Relaxed structures from a DFT study of interstitial O near the interface of amorphous Al2O3 on bixbyite In2O3(001)

They can include metastable forms and reference structures, such as a clean host or a free molecule. Learned potentials proposed many of the starting structures, and made any amorphous part.

A periodic cell (Al44In48O139, charge -2), relaxed in r2SCAN:
231
Lattice="10.1571 0 0 0 10.1571 0 0 0 26.5713" pbc="T T T"
O 8.791 6.344 0.017
O 6.628 4.127 0.057
O 3.873 9.499 0.279
O 2.068 4.796 0.489
In 7.966 2.705 1.016
In 2.638 7.833 0.956
In 0.2 9.889 1.026
In 2.693 2.828 1.143
In 0.072 4.976 1.058
In 5.266 0.613 1.206
In 5.266 5.442 1.165
In 7.575 7.774 1.157
O 9.307 1.264 2.079
O 6.256 9.122 2.131
O 4.207 4.043 2.219
O 1.098 6.476 2.203
O 3.957 6.818 2.303
O 1.69 9.219 2.421
O 3.647 1.362 2.515
O 8.742 4.134 2.45
O 6.732 6.33 2.499
O 9.03 8.707 2.493
O 6.504 1.774 2.59
O 1.376 3.595 2.666
In 7.782 0.154 3.299
In 2.608 5.256 3.252
In 5.484 7.762 3.639
In 4.905 2.691 3.723
In 9.965 2.677 3.658
In 0.436 7.81 3.66
In 2.654 0.181 3.967
In 7.764 5.226 4.014
O 3.982 8.732 4.744
O 1.328 1.708 4.83
O 6.427 3.684 4.815
O 9.073 6.809 4.794
O 6.767 9.198 4.845
O 8.725 1.276 4.856
O 3.633 4.152 4.881
O 1.719 6.356 4.882
O 9.187 4.038 5.234
O 6.292 6.444 5.218
O 1.24 9.121 5.216
O 4.088 1.345 5.26
In 0.137 0.502 6.213
In 2.671 2.717 6.199
In 7.763 2.7 6.211
In 5.198 4.899 6.213
In 0.144 5.588 6.197
In 2.659 7.774 6.2
In 7.73 7.778 6.191
In 5.212 9.967 6.189
O 6.327 1.36 7.165
O 1.248 4.048 7.19
O 4.088 6.438 7.19
O 9.166 9.118 7.16
O 6.783 4.126 7.543
O 8.716 6.359 7.54
O 3.632 9.202 7.53
O 1.712 1.283 7.57
O 9.103 1.729 7.631
O 1.324 6.814 7.641
O 6.396 8.747 7.615
O 4.011 3.662 7.656
In 7.742 0.16 8.393
In 2.669 5.24 8.422
In 4.857 7.787 8.745
In 9.936 7.78 8.749
In 0.496 2.697 8.754
In 5.559 2.699 8.762
In 2.671 0.159 9.094
In 7.761 5.242 9.081
O 9.108 3.66 9.849
O 6.412 6.82 9.833
O 6.778 1.275 9.923
O 4.008 1.725 9.908
O 1.326 8.747 9.867
O 8.713 9.201 9.921
O 1.71 4.116 9.966
O 3.632 6.371 9.953
O 1.248 1.352 10.343
O 6.36 4.059 10.288
O 9.19 6.424 10.32
O 4.085 9.142 10.303
In 5.186 0.523 11.327
In 2.678 2.666 11.344
In 7.777 2.703 11.267
In 0.135 4.865 11.298
In 5.248 5.598 11.286
In 2.683 7.802 11.293
In 7.728 7.779 11.286
In 0.122 9.979 11.301
O 4.134 4.025 12.158
O 6.285 9.122 12.22
O 9.156 1.353 12.318
O 1.239 6.412 12.321
O 6.413 1.813 12.618
O 8.751 4.104 12.626
O 6.807 6.342 12.608
O 9.104 8.751 12.629
O 1.694 9.16 12.633
O 1.35 3.641 12.724
O 4.034 6.859 12.683
O 3.631 1.278 12.813
In 7.67 0.121 13.427
In 2.727 5.253 13.392
In 0.414 7.719 13.798
In 4.913 2.72 13.861
In 9.999 2.676 13.898
In 5.531 7.713 13.948
In 7.886 5.273 14.17
In 2.565 0.018 14.279
O 3.805 4.209 14.809
O 8.921 6.966 14.838
O 1.049 1.305 14.911
O 7.005 8.928 14.873
O 4.187 9.032 14.976
O 8.654 1.112 15.15
O 6.704 3.564 15.073
O 5.803 1.224 15.175
O 2.138 6.241 15.242
O 9.334 4.067 15.338
O 6.113 6.114 15.27
O 1.093 8.838 15.449
Al 7.255 1.998 15.765
Al 8.052 8.065 15.941
Al 4.784 0.129 16.079
Al 0.005 0.198 16.089
O 3.337 1.131 16.267
Al 6.077 4.719 16.3
Al 3.05 4.887 16.289
O 1.624 3.788 16.433
Al 1.58 7.194 16.699
Al 0.042 4.61 16.767
Al 1.928 2.025 16.868
O 9.13 9.087 16.944
O 4.658 4.078 17.133
O 0.075 6.327 17.148
O 7.121 7.582 17.335
O 0.566 1.13 17.44
O 7.536 4.821 17.404
O 7.256 2.072 17.52
O 5.638 9.897 17.544
O 2.888 6.095 17.634
O 1.392 8.432 18.028
O 9.777 3.807 18.41
Al 7.685 6.298 18.374
O 2.49 2.757 18.53
Al 8.011 3.378 18.493
Al 5.928 8.305 18.533
Al 9.816 8.371 18.473
Al 4.189 3.212 18.582
Al 6.509 0.838 18.692
O 4.189 8.041 18.834
Al 2.624 8.702 19.243
Al 3.577 6.324 19.338
O 6.232 6.573 19.31
O 5.018 1.816 19.383
Al 1.099 3.436 19.446
O 8.917 7.043 19.459
O 6.83 9.441 19.604
O 6.911 3.972 19.72
O 4.25 4.59 19.683
O 2.593 0.222 19.768
O 9.731 9.581 19.813
O 7.7 1.534 19.955
O 2.204 7.25 20.201
Al 0.919 0.448 20.43
O 1.827 4.696 20.436
O 0.39 2.161 20.483
Al 5.95 5.395 20.621
Al 8.169 9.965 20.74
Al 4.061 0.958 20.811
Al 6.554 2.639 20.92
O 4.444 6.449 21.13
Al 8.589 6.882 21.273
Al 3.652 4.131 21.39
Al 1.694 6.16 21.573
O 5.667 1.273 21.734
O 3.11 2.352 21.657
Al 9.372 2.424 21.844
O 5.449 3.99 21.778
O 7.316 5.776 21.75
O 7.886 8.453 21.845
O 3.913 9.558 21.84
O 10.075 6.197 22.024
O 1.295 9.912 22.001
O 9.054 0.694 22.133
O 7.821 3.112 22.081
Al 4.026 7.795 22.215
O 0.233 3.544 22.766
O 2.692 4.711 22.763
O 2.429 7.315 22.8
Al 2.723 0.135 23.061
Al 1.951 3.059 23.102
Al 6.928 4.317 23.086
Al 0.085 0.07 23.363
Al 6.945 8.309 23.39
Al 5.683 1.197 23.492
Al 9.939 5.127 23.498
O 5.23 7.749 23.546
O 1.402 1.404 23.701
O 0.073 8.574 24.025
O 6.828 10.021 24.029
O 4.033 0.99 24.054
O 6.15 2.763 24.141
O 8.408 4.733 24.199
O 6.077 5.397 24.201
Al 1.738 7.759 24.428
O 7.939 7.361 24.474
O 2.508 9.358 24.538
O 0.829 6.027 24.656
O 9.427 1.01 24.829
O 1.825 3.46 24.858
Al 4.86 6.474 24.901
Al 7.452 5.774 25.34
Al 7.905 0.328 25.382
Al 0.591 2.195 25.369
Al 2.401 5.091 25.362
O 3.126 6.874 25.399
Al 9.458 7.761 25.436
Al 3.219 0.469 25.64
Al 5.339 3.341 25.585
O 4.213 4.732 25.631
O 6.034 6.818 26.307
O 8.563 9.127 26.345
O 4.275 2.068 26.408
O 0.87 8.169 26.399
O 1.657 1.192 26.505
O 6.944 1.204 26.513
O 9.746 3.197 26.497

A periodic cell (Al44In48O139, charge -2), relaxed in r2SCAN:
231
Lattice="10.1571 0 0 0 10.1571 0 0 0 26.5713" pbc="T T T"
O 9.609 3.153 0.006
O 6.562 3.987 0.169
O 1.973 4.567 0.221
O 3.868 9.433 0.304
In 2.662 7.72 0.89
In 0.09 4.939 1.007
In 7.893 2.65 1.138
In 2.708 2.799 1.143
In 7.583 7.72 1.127
In 0.215 9.802 1.05
In 5.265 0.539 1.23
In 5.284 5.381 1.165
O 9.316 1.201 2.114
O 1.171 6.406 2.13
O 6.29 9.069 2.129
O 4.187 4.002 2.23
O 3.979 6.761 2.295
O 1.715 9.125 2.403
O 3.642 1.317 2.52
O 8.763 4.117 2.478
O 6.75 6.292 2.5
O 9.057 8.627 2.464
O 6.491 1.7 2.635
O 1.382 3.589 2.641
In 7.814 0.089 3.316
In 2.636 5.213 3.279
In 0.472 7.732 3.631
In 5.496 7.715 3.634
In 4.897 2.651 3.74
In 9.982 2.658 3.662
In 2.65 0.131 3.96
In 7.775 5.2 4.026
O 3.994 8.694 4.739
O 1.339 1.682 4.825
O 6.427 3.654 4.815
O 9.092 6.785 4.792
O 6.777 9.159 4.845
O 8.733 1.247 4.864
O 3.639 4.118 4.899
O 1.722 6.327 4.869
O 6.305 6.414 5.225
O 1.24 9.088 5.199
O 4.082 1.308 5.265
O 9.196 4.01 5.251
In 0.142 0.475 6.212
In 2.675 2.685 6.215
In 7.765 2.674 6.216
In 5.207 4.876 6.226
In 0.144 5.566 6.21
In 2.661 7.754 6.201
In 7.741 7.754 6.197
In 5.218 9.94 6.19
O 6.324 1.34 7.168
O 1.257 4.03 7.197
O 4.088 6.42 7.188
O 9.171 9.098 7.167
O 6.789 4.107 7.547
O 8.719 6.342 7.544
O 3.629 9.187 7.531
O 1.707 1.263 7.573
O 9.105 1.708 7.634
O 1.323 6.801 7.639
O 6.399 8.73 7.613
O 4.014 3.644 7.666
In 7.742 0.146 8.401
In 2.671 5.228 8.433
In 4.852 7.781 8.75
In 0.487 2.685 8.761
In 5.564 2.688 8.774
In 9.937 7.77 8.763
In 2.67 0.153 9.101
In 7.753 5.237 9.09
O 6.409 6.824 9.833
O 6.784 1.272 9.929
O 4.003 1.722 9.918
O 9.102 3.65 9.855
O 1.321 8.749 9.877
O 8.716 9.198 9.932
O 1.698 4.111 9.974
O 3.621 6.379 9.953
O 1.239 1.347 10.347
O 6.357 4.057 10.295
O 9.176 6.419 10.32
O 4.084 9.147 10.308
In 5.183 0.531 11.337
In 2.662 2.666 11.35
In 7.782 2.7 11.285
In 0.119 4.862 11.306
In 5.241 5.606 11.282
In 2.671 7.825 11.305
In 7.726 7.786 11.303
In 0.116 9.982 11.329
O 4.113 4.037 12.139
O 6.287 9.14 12.226
O 1.217 6.432 12.291
O 9.171 1.364 12.37
O 6.403 1.823 12.615
O 8.741 4.11 12.639
O 6.785 6.353 12.601
O 1.331 3.632 12.746
O 4.021 6.881 12.675
O 9.106 8.752 12.651
O 1.69 9.19 12.669
O 3.608 1.306 12.831
In 2.698 5.278 13.352
In 7.67 0.134 13.463
In 0.422 7.709 13.846
In 4.908 2.749 13.859
In 5.496 7.756 13.947
In 9.984 2.714 13.97
In 7.865 5.306 14.162
In 2.555 0.08 14.319
O 3.802 4.276 14.769
O 8.889 6.983 14.842
O 6.972 8.941 14.876
O 4.175 9.081 14.999
O 1.04 1.387 15.121
O 6.684 3.618 15.066
O 8.662 1.171 15.179
O 5.805 1.273 15.161
O 2.026 6.305 15.167
O 6.115 6.193 15.279
O 9.326 4.165 15.355
O 1.142 8.906 15.455
Al 7.244 2.051 15.784
Al 7.965 8.039 15.967
Al 0.006 0.175 16.144
Al 4.794 0.181 16.102
O 3.351 1.211 16.237
Al 3.012 4.9 16.231
Al 6.048 4.782 16.288
O 1.586 3.825 16.38
Al 1.624 7.339 16.675
Al 0.058 4.77 16.751
O 9.136 9.051 16.833
Al 1.933 2.08 16.861
O 4.61 4.168 17.109
O 0.071 6.512 17.165
O 7.474 4.909 17.395
O 7.099 7.614 17.444
O 7.321 2.175 17.524
O 2.765 6.091 17.528
O 5.788 9.984 17.469
O 0.639 1.055 17.626
O 1.411 8.507 18.052
Al 9.796 8.155 18.347
O 9.827 3.968 18.362
O 2.473 2.887 18.523
Al 8.053 3.505 18.479
Al 7.534 6.289 18.515
Al 4.183 3.362 18.624
Al 5.851 8.432 18.578
Al 6.472 0.952 18.703
O 4.158 7.964 18.667
Al 3.502 6.392 19.129
O 3.712 0.242 19.275
Al 0.477 0.6 19.422
O 5.271 2.212 19.423
Al 2.659 8.98 19.379
O 9.3 9.564 19.427
Al 1.121 3.583 19.497
O 6.216 6.751 19.543
O 8.916 6.916 19.48
O 4.232 4.779 19.661
O 6.581 9.587 19.72
O 7.093 4.192 19.77
O 7.74 1.602 19.95
O 2.307 7.268 20.133
O 0.243 2.224 20.214
O 1.531 9.87 20.425
O 1.833 4.756 20.642
Al 4.147 1.033 20.724
Al 5.936 5.461 20.724
Al 8.059 9.937 20.672
Al 6.539 2.706 20.848
Al 8.513 6.864 21.259
Al 1.552 6.385 21.421
O 3.176 2.462 21.526
Al 3.695 4.35 21.546
O 4.411 6.232 21.484
O 5.683 1.273 21.72
Al 9.336 2.339 21.652
O 5.499 3.973 21.763
O 7.832 8.44 21.809
O 7.293 5.79 21.881
O 3.878 9.462 21.855
O 9.105 0.591 22.01
O 10.018 6.211 21.98
O 7.823 3.052 22.082
Al 4.009 7.721 22.282
O 0.261 3.431 22.601
O 2.342 7.314 22.766
Al 1.96 2.829 22.925
O 1.462 1.01 23.025
Al 2.911 0.021 23.107
Al 6.953 4.267 23.085
O 2.858 4.465 23.142
Al 10.144 0.065 23.336
Al 9.97 5.011 23.371
Al 6.921 8.298 23.361
Al 5.721 1.198 23.458
O 5.223 7.744 23.617
O 0.104 8.57 23.934
O 6.868 10.018 24.007
O 4.077 0.956 24.084
O 6.191 2.721 24.175
O 8.46 4.695 24.173
O 6.114 5.342 24.236
O 7.952 7.382 24.445
O 0.879 5.875 24.53
Al 1.755 7.665 24.461
O 2.53 9.304 24.566
O 1.71 3.043 24.727
O 9.466 1.016 24.765
Al 4.872 6.396 24.916
Al 2.428 4.801 25.039
Al 7.517 5.795 25.259
Al 7.913 0.331 25.374
O 3.152 6.793 25.367
Al 9.462 7.775 25.378
Al 0.459 2.17 25.567
Al 5.348 3.251 25.616
O 4.22 4.623 25.634
Al 3.227 0.424 25.681
O 6.071 6.757 26.312
O 0.889 8.067 26.304
O 8.616 9.132 26.317
O 4.249 1.968 26.422
O 1.586 1.087 26.535
O 6.949 1.141 26.543
O 8.817 6.329 26.537

A periodic cell (Al44In48O139), relaxed in r2SCAN:
231
Lattice="10.1571 0 0 0 10.1571 0 0 0 26.5713" pbc="T T T"
O 9.598 3.187 -0.002
O 6.586 4.035 0.119
O 1.965 4.548 0.205
O 3.879 9.427 0.331
In 2.658 7.728 0.924
In 0.099 4.947 1.034
In 7.891 2.675 1.143
In 7.597 7.718 1.145
In 0.215 9.803 1.075
In 2.718 2.81 1.179
In 5.302 5.398 1.183
In 5.277 0.542 1.254
O 9.315 1.216 2.105
O 1.188 6.418 2.133
O 6.309 9.075 2.132
O 4.206 4.01 2.227
O 3.992 6.767 2.304
O 1.721 9.133 2.41
O 3.652 1.327 2.53
O 8.764 4.128 2.483
O 6.76 6.299 2.504
O 9.069 8.633 2.47
O 6.501 1.717 2.629
O 1.382 3.615 2.647
In 7.824 0.101 3.324
In 2.652 5.227 3.299
In 0.48 7.739 3.647
In 5.505 7.729 3.646
In 9.987 2.668 3.67
In 4.909 2.66 3.753
In 2.659 0.142 3.972
In 7.783 5.21 4.039
O 4 8.705 4.744
O 1.348 1.695 4.827
O 6.437 3.665 4.822
O 9.1 6.794 4.798
O 6.784 9.172 4.848
O 8.742 1.258 4.866
O 3.65 4.128 4.902
O 1.729 6.338 4.876
O 6.313 6.425 5.228
O 1.248 9.1 5.205
O 4.09 1.319 5.271
O 9.206 4.019 5.256
In 0.151 0.487 6.215
In 2.682 2.695 6.218
In 7.775 2.685 6.219
In 5.216 4.888 6.23
In 0.153 5.573 6.215
In 2.669 7.766 6.206
In 7.748 7.766 6.199
In 5.226 9.951 6.193
O 6.332 1.351 7.171
O 1.265 4.04 7.207
O 4.097 6.43 7.196
O 9.179 9.11 7.171
O 3.638 9.198 7.537
O 1.712 1.275 7.58
O 9.112 1.721 7.642
O 6.797 4.117 7.556
O 8.728 6.354 7.551
O 1.335 6.809 7.644
O 6.407 8.74 7.619
O 4.019 3.655 7.67
In 7.749 0.158 8.39
In 2.681 5.237 8.429
In 4.859 7.788 8.743
In 0.495 2.698 8.759
In 5.571 2.699 8.764
In 9.945 7.78 8.751
In 2.676 0.163 9.098
In 7.765 5.246 9.087
O 6.413 6.827 9.836
O 6.793 1.281 9.931
O 4.012 1.736 9.927
O 9.118 3.669 9.87
O 1.323 8.756 9.879
O 8.716 9.212 9.934
O 1.711 4.13 9.989
O 3.63 6.377 9.967
O 6.362 4.067 10.304
O 9.192 6.437 10.332
O 4.084 9.15 10.312
O 1.248 1.364 10.358
In 5.197 0.532 11.308
In 2.676 2.687 11.341
In 7.786 2.718 11.266
In 0.142 4.889 11.305
In 5.252 5.615 11.281
In 2.672 7.817 11.29
In 7.723 7.795 11.277
In 0.112 9.993 11.294
O 4.135 4.045 12.18
O 6.277 9.139 12.231
O 9.175 1.374 12.371
O 1.23 6.434 12.357
O 6.424 1.82 12.61
O 8.756 4.128 12.649
O 6.804 6.372 12.612
O 9.087 8.77 12.648
O 1.674 9.191 12.646
O 4.025 6.891 12.685
O 3.624 1.316 12.841
O 1.374 3.659 12.773
In 7.67 0.145 13.428
In 2.747 5.282 13.396
In 4.939 2.753 13.83
In 0.385 7.749 13.81
In 9.978 2.734 13.9
In 5.503 7.766 13.931
In 2.555 0.07 14.249
In 7.876 5.328 14.168
O 3.935 4.333 14.84
O 8.914 6.992 14.922
O 6.967 8.981 14.874
O 6.733 3.591 15.05
O 4.153 9.09 15.023
O 1.075 1.442 15.063
O 8.704 1.124 15.215
O 5.837 1.275 15.165
O 2.152 6.299 15.242
O 6.101 6.178 15.258
O 9.375 4.162 15.357
O 1.111 8.942 15.419
Al 7.286 2.032 15.777
Al 7.958 8.095 15.957
Al 0.001 0.165 16.14
Al 4.779 0.224 16.066
Al 5.951 4.722 16.199
O 3.376 1.278 16.256
Al 3.119 4.979 16.302
O 1.67 3.916 16.458
Al 1.898 2.132 16.615
Al 0.1 4.798 16.72
Al 1.782 7.346 16.667
O 9.126 9.044 16.939
O 4.608 4.067 17.175
O 0.223 6.505 17.211
O 7.407 4.907 17.327
O 6.966 7.673 17.352
O 0.705 1.116 17.534
O 7.362 2.132 17.538
O 5.625 10.046 17.543
O 3.046 6.237 17.596
O 1.447 8.536 17.959
O 9.779 4.047 18.343
Al 9.875 7.995 18.275
Al 8.012 3.568 18.388
Al 7.362 6.319 18.364
Al 5.793 8.479 18.501
O 2.338 2.799 18.632
Al 4.116 3.239 18.646
Al 6.566 0.912 18.702
O 4.108 8.253 18.963
Al 1.286 1.164 19.242
O 5.881 6.538 19.248
Al 3.757 6.475 19.32
O 5.128 1.951 19.433
O 8.724 6.874 19.369
Al 2.453 8.856 19.381
Al 1.03 3.775 19.501
O 2.88 0.43 19.608
O 6.803 9.461 19.583
O 6.953 4.009 19.699
O 4.166 4.613 19.725
O 9.621 9.197 19.74
O 7.747 1.478 20.019
O 2.166 7.262 20.116
O 0.775 9.758 20.102
O 0.315 2.322 20.218
Al 5.886 5.328 20.62
O 1.811 4.786 20.689
Al 8.139 9.901 20.737
Al 4.086 1.036 20.814
Al 6.532 2.619 20.883
O 4.362 6.359 21.238
Al 8.481 6.85 21.204
Al 3.637 4.257 21.525
Al 1.536 6.381 21.48
Al 9.345 2.317 21.636
O 3.148 2.439 21.56
O 7.236 5.764 21.708
O 5.657 1.212 21.753
O 5.459 3.946 21.773
O 7.804 8.416 21.81
O 3.749 9.506 21.791
O 9.974 6.207 21.946
O 9.132 0.578 22.042
O 7.819 3.041 22.057
Al 4.004 7.749 22.246
O 0.238 3.418 22.612
O 2.353 7.345 22.768
O 1.472 0.966 22.948
Al 1.925 2.824 22.946
Al 6.92 4.252 23.076
O 2.838 4.477 23.111
Al 2.925 0.018 23.191
Al 10.151 0.065 23.394
Al 9.94 5.006 23.368
Al 6.92 8.297 23.384
Al 5.746 1.187 23.507
O 5.203 7.766 23.556
O 0.1 8.557 23.936
O 6.898 10.019 24.02
O 4.109 0.923 24.119
O 8.418 4.7 24.133
O 6.18 2.742 24.161
O 6.1 5.394 24.163
O 7.946 7.369 24.442
O 0.879 5.858 24.491
Al 1.746 7.665 24.499
O 2.506 9.318 24.621
O 1.727 3.008 24.72
O 9.491 1.022 24.795
Al 4.854 6.38 24.919
Al 2.429 4.799 25.041
Al 7.485 5.777 25.271
Al 7.93 0.338 25.405
O 3.143 6.784 25.352
Al 9.448 7.762 25.392
Al 0.471 2.186 25.614
Al 5.346 3.243 25.63
O 4.224 4.616 25.592
Al 3.228 0.435 25.747
O 6.056 6.755 26.292
O 0.889 8.041 26.297
O 8.618 9.13 26.326
O 4.249 1.972 26.435
O 6.937 1.178 26.524
O 8.808 6.323 26.531
O 1.592 1.096 26.569

A periodic cell (Al44In48O139), relaxed in r2SCAN:
231
Lattice="10.1571 0 0 0 10.1571 0 0 0 26.5713" pbc="T T T"
O 8.774 6.333 0.003
O 6.497 4.063 0.091
O 1.96 4.586 0.316
O 3.847 9.508 0.304
In 2.664 7.812 0.964
In 7.865 2.707 1.104
In 0.064 4.975 1.115
In 0.191 9.858 1.052
In 5.264 0.588 1.211
In 2.685 2.797 1.209
In 7.579 7.768 1.157
In 5.324 5.447 1.25
O 9.296 1.259 2.082
O 6.274 9.112 2.127
O 4.187 4.038 2.208
O 1.177 6.46 2.162
O 3.986 6.808 2.33
O 1.7 9.202 2.405
O 3.649 1.354 2.519
O 8.715 4.14 2.486
O 6.769 6.345 2.525
O 9.053 8.681 2.474
O 6.482 1.756 2.6
O 1.353 3.639 2.675
In 7.799 0.139 3.316
In 2.636 5.256 3.309
In 4.904 2.689 3.749
In 9.961 2.68 3.682
In 0.461 7.784 3.658
In 5.502 7.772 3.671
In 2.654 0.172 3.983
In 7.774 5.233 4.065
O 1.337 1.712 4.828
O 6.429 3.683 4.823
O 9.091 6.818 4.8
O 3.986 8.736 4.752
O 6.776 9.2 4.85
O 8.728 1.277 4.861
O 3.646 4.148 4.893
O 1.718 6.366 4.885
O 6.304 6.447 5.236
O 1.241 9.122 5.205
O 4.089 1.344 5.263
O 9.196 4.039 5.259
In 0.144 0.503 6.222
In 2.676 2.713 6.221
In 7.766 2.701 6.231
In 5.209 4.903 6.239
In 0.149 5.593 6.223
In 2.662 7.784 6.216
In 7.745 7.787 6.21
In 5.217 9.975 6.207
O 6.329 1.367 7.18
O 1.26 4.053 7.202
O 4.09 6.445 7.194
O 9.177 9.124 7.173
O 3.636 9.211 7.54
O 1.714 1.284 7.578
O 9.11 1.732 7.637
O 6.791 4.131 7.555
O 8.724 6.366 7.55
O 1.331 6.823 7.65
O 6.403 8.757 7.621
O 4.018 3.665 7.667
In 7.749 0.169 8.404
In 2.677 5.247 8.435
In 0.498 2.703 8.762
In 5.567 2.708 8.778
In 4.861 7.795 8.751
In 9.945 7.789 8.764
In 2.676 0.168 9.105
In 7.768 5.249 9.091
O 6.417 6.831 9.834
O 6.79 1.284 9.941
O 4.015 1.732 9.925
O 9.114 3.664 9.862
O 1.33 8.76 9.889
O 8.722 9.217 9.936
O 1.714 4.125 9.98
O 3.635 6.384 9.961
O 6.371 4.066 10.302
O 9.193 6.435 10.328
O 4.091 9.153 10.314
O 1.25 1.363 10.355
In 5.197 0.531 11.329
In 2.682 2.677 11.346
In 7.788 2.711 11.28
In 0.139 4.877 11.299
In 5.253 5.609 11.279
In 2.687 7.822 11.3
In 7.731 7.794 11.283
In 0.124 9.995 11.311
O 4.144 4.031 12.156
O 6.288 9.133 12.238
O 1.24 6.428 12.323
O 9.182 1.368 12.38
O 6.428 1.813 12.635
O 8.757 4.116 12.637
O 6.808 6.365 12.606
O 9.105 8.763 12.645
O 1.357 3.643 12.747
O 4.036 6.876 12.682
O 1.691 9.188 12.669
O 3.629 1.298 12.843
In 7.68 0.128 13.437
In 2.737 5.267 13.363
In 0.418 7.731 13.801
In 4.933 2.732 13.859
In 10 2.721 13.924
In 5.528 7.739 13.938
In 7.879 5.308 14.15
In 2.58 0.056 14.29
O 3.813 4.234 14.791
O 8.934 6.981 14.867
O 7 8.953 14.893
O 4.173 9.029 15.007
O 1.08 1.402 15.091
O 6.729 3.563 15.085
O 8.699 1.121 15.208
O 5.818 1.224 15.198
O 2.124 6.28 15.22
O 9.35 4.161 15.333
O 6.108 6.132 15.253
O 1.124 8.893 15.458
Al 7.264 1.993 15.786
Al 8.039 8.078 15.952
Al 4.8 0.122 16.096
Al 0.004 0.178 16.108
O 3.368 1.157 16.274
Al 6.055 4.732 16.267
Al 3.062 4.912 16.258
O 1.611 3.853 16.405
Al 1.936 2.08 16.734
Al 0.073 4.768 16.715
Al 1.68 7.301 16.652
O 9.165 9.068 16.942
O 4.645 4.073 17.1
O 0.12 6.5 17.192
O 7.108 7.582 17.348
O 7.496 4.859 17.394
O 0.665 1.064 17.555
O 7.315 2.051 17.55
O 2.852 6.101 17.601
O 5.603 9.877 17.587
O 1.512 8.479 18.044
O 9.791 3.923 18.315
Al 8.034 3.447 18.411
Al 7.672 6.312 18.388
Al 9.908 8.164 18.383
O 2.467 2.776 18.468
Al 4.195 3.169 18.541
Al 5.915 8.275 18.57
Al 6.532 0.801 18.719
O 4.203 7.922 18.916
Al 0.829 0.708 19.307
Al 3.367 6.177 19.341
Al 2.705 8.72 19.331
O 5.041 1.806 19.379
Al 1.121 3.599 19.355
O 6.307 6.59 19.413
O 8.964 6.966 19.453
O 4.318 4.545 19.623
O 6.877 9.394 19.588
O 9.795 9.549 19.64
O 2.554 0.272 19.731
O 6.992 3.905 19.728
O 7.745 1.447 20.022
O 0.362 2.198 20.204
O 1.892 4.936 20.205
O 2.229 7.351 20.327
Al 6.036 5.297 20.577
Al 8.274 9.867 20.67
Al 3.97 1.016 20.814
Al 6.552 2.559 20.922
O 4.388 6.195 21.196
Al 8.601 6.824 21.245
Al 3.781 4.279 21.398
O 3.124 2.538 21.544
Al 9.343 2.307 21.614
Al 1.704 6.228 21.62
O 4.004 9.392 21.644
O 5.576 1.253 21.734
O 7.377 5.684 21.75
O 5.518 3.946 21.775
O 7.923 8.393 21.81
O 10.108 6.233 22.016
O 9.172 0.578 22.053
O 7.813 2.955 22.121
Al 4.149 7.656 22.089
O 1.624 0.181 22.285
O 0.192 3.555 22.44
O 2.569 4.819 22.643
Al 1.88 3.078 22.81
O 2.524 7.582 22.878
Al 6.968 4.237 23.081
O 1.375 1.317 23.219
Al 3.063 9.68 23.158
Al 0.028 0.036 23.407
Al 9.949 5.052 23.4
Al 6.981 8.292 23.356
Al 5.723 1.147 23.473
O 5.255 7.718 23.493
O 4.116 0.697 24.035
O 0.053 8.538 23.989
O 6.917 10.008 23.987
O 6.126 2.706 24.146
O 8.453 4.678 24.186
O 6.12 5.358 24.18
O 0.879 5.955 24.546
O 7.932 7.343 24.465
O 1.619 3.3 24.6
Al 1.708 7.73 24.584
O 2.334 9.413 24.711
O 9.484 1.046 24.81
Al 4.839 6.374 24.884
Al 2.326 4.964 25.223
O 4.098 4.625 25.32
Al 7.474 5.76 25.301
Al 7.921 0.358 25.381
O 3.129 6.847 25.448
Al 9.412 7.765 25.432
Al 0.452 2.295 25.543
Al 5.271 3.308 25.547
Al 3.2 0.503 25.681
O 4.2 2.03 26.347
O 6.005 6.745 26.291
O 8.579 9.148 26.327
O 0.843 8.068 26.369
O 1.588 1.242 26.512
O 6.931 1.192 26.511
O 9.587 3.259 26.558
